| formula | case | theory | remark | result |
|---|---|---|---|---|
| Hf₀.₅Zr₀.₅O₂:Gd (Pca2₁, 12.5% cation-site substitution, 3.12% of O sites vacant for charge balance) | stress-free, one Hf₁₄Zr₁₄Gd₄O₆₂ SQS, monodomain, 1 = long axis, 3 = polarization direction with fluorite as the nonpolar reference | HSE06 | not checked against measurements | piezoelectric constant e33 -0.58 C/m²; piezoelectric constant e31 -0.40 C/m²; piezoelectric constant e32 -1.05 C/m²; piezoelectric constant e15 0.13 C/m²; piezoelectric constant e24 0.64 C/m² |
| Al,Si-codoped polar orthorhombic (Pca2_1) Hf₀.₅Zr₀.₅O₂ with Al on 12.5% and Si on 6.25% of the cation sites and compensating vacancies on 3.12% of the O sites | stress-free, one Hf₁₃Zr₁₃Al₄Si₂O₆₂ SQS, monodomain, 1 = long axis, 3 = polarization direction with fluorite as the nonpolar reference | LDA | not checked against measurements; functionals disagree widely | piezoelectric constant e33 -0.93 C/m² |
| Si-doped wurtzite GaN with Si on 6.25% of cation sites and charge-compensating vacancies on 2.08% of cation sites | fully relaxed, single Ga₄₄Si₃N₄₈ SQS, single domain | r2SCAN+rVV10 | not checked against measurements | piezoelectric constant e33 0.81 C/m²; piezoelectric constant e31 -0.42 C/m²; piezoelectric constant e15 -0.31 C/m²; piezoelectric constant e31,f of a clamped film -0.62 C/m² |
| La-doped wurtzite Ga₀.₇₅Sc₀.₂₅N with La on 4.17% of cation sites | fully relaxed, single Ga₃₄Sc₁₂La₂N₄₈ SQS, single domain | r2SCAN+rVV10 | not checked against measurements | piezoelectric constant e33 1.64 C/m²; piezoelectric constant e31 -0.53 C/m²; piezoelectric constant e15 -0.34 C/m²; piezoelectric constant e31,f of a clamped film -1.31 C/m² |